* elemental rhodium (Rh) (space group Fm-3m, No. 225), sheared along [11-2] on the (111) plane with hydrostatic pressure held at 4 GPa, remaining stresses relaxed, stress and strain referenced to the hydrostatically compressed crystal: r2SCAN stiffness of the softest long-wavelength acoustic mode at a shear strain of 12.2% 30.6 GPa